Computed values

Formula	Method	Remark	Log10 of the forward rate constant in s⁻¹ (200 °C)	Log10 of the forward rate constant in s⁻¹ (300 °C)	Log10 of the forward rate constant in s⁻¹ (400 °C)	Log10 of the backward rate constant in s⁻¹ (300 °C, per site at unit coverages)
the reaction NO* → N* + O* on Ru(10-15)	harmonic transition-state theory on rev-vdW-DF2	this method missed its lab check on barriers	12.8	12.8	12.9	-5.4